When PtRu2Ni in P-6m2, #187 is calculated with PBE, the calculated VBM–CBM gap is 0.0 eV.

When K3CrF7 in P4/mbm, #127 (FM) is calculated with HSE06, the largest on-site spin moment is 1.966 Bohr magnetons.

We ran SevenNet-l3i5 (machine-learned potential) on Mg3CdZn2O6 in P3m1 (-1% uniaxial strain along [11-20]) and found that its mean atomic volume is 13 A^3/atom.

When PdPtGe2 in P4mm is calculated with r2SCAN, the DOS(EF) is 0.149 states/eV per atom.